DFT results

According to DFT (r2SCAN), Sc6C2O3 (space group C2/m, monoclinic) has a volumetric mass density of 4.01 g/cc, a decomposition energy ΔEd (compound minus competing phases) of 2 meV atom⁻¹, a crystal binding energy relative to isolated atoms of 6.53 eV per atom and a density of states at the Fermi level of 0.30 per eV per atom.